Calculated properties

## TiVSi2 in Cmmm, (010) surface, 6.3 Å film
DFT (PBEsol) results
density of states within about 0.2 eV of the Fermi energy: 0.987 states/eV per atom

## rhombohedral ScCuAsCl in R3m, freestanding sheet, N = 2 layers
r2SCAN meta-GGA results
density of states within about 0.2 eV of the Fermi energy: 0.876 states/eV per atom

## (001)-oriented tetragonal WSi2 surface, thickness t = 15.7 Å
PW91 results
density of states within about 0.2 eV of the Fermi energy: 0.377 states/eV per atom

## orthorhombic WTaSe4 in Pmmn, freestanding sheet, 1 ML
DFT (PBEsol) results
density of states within about 0.2 eV of the Fermi energy: 0.568 states/eV per atom

## TaW3 in Fm-3m, (110) surface, 9.0 Å film
DFT-LDA results
remark: doubtful
density of states within about 0.2 eV of the Fermi energy: 0.679 states/eV per atom

## Zr2CS MAX phase
revPBE results
density of states within about 0.2 eV of the Fermi energy: 0.196 states/eV per atom

## MnP-type CrP in Pnma, (100) surface, 10.6 Å film
r2SCAN meta-GGA results
remark: doubtful
density of states within about 0.2 eV of the Fermi energy: 0.881 states/eV per atom

## AlVSe4 in P2/m
DFT-LDA results
density of states within about 0.2 eV of the Fermi energy: 0.477 states/eV per atom
largest local spin magnetic moment μ_spin: 0.001 μ_B